PBE0-D3(BJ)//ωB97X-D3(BJ) predicts that the product complex of the vapor-phase ligand redistribution SiCl2(CH3)2 + Al(CH3)3 → SiCl(CH3)3 + Al(CH3)2Cl (singlet) (remark: not checked against measurements) has a ΔH(298 K) relative to separated reactants of -123.6 kJ/mol.
PW6B95-D3(BJ)//ωB97X-D3(BJ) gives the product complex of the gas-phase reaction CoCp2 + C6H5OH → Co(OC6H5)Cp + CpH (doublet; second reactant: a molecular model of a phenolic hydroxyl; surface modeled: an oxidised carbon mask, or a resist) (remark: not checked against measurements) a ΔH(298 K) relative to separated reactants of 40.5 kJ/mol.
PW6B95-D3(BJ)//ωB97X-D3(BJ) gives the reactant complex of the gas-phase ligand exchange PtF6 + TiCl4 → PtClF5 + TiCl3F (triplet) (remark: not checked against measurements; strong spin-orbit coupling is left out) a ΔH(298 K) relative to separated reactants of -155.0 kJ/mol.
PBE0-D3(BJ)//ωB97X-D3(BJ) predicts that the product complex of the gas-phase silylation HfI4 + Si2Cl6 → Hf(SiCl3)I3 + SiCl3I (singlet) (remark: not checked against measurements) has a ΔH(298 K) relative to separated reactants of 76.3 kJ/mol.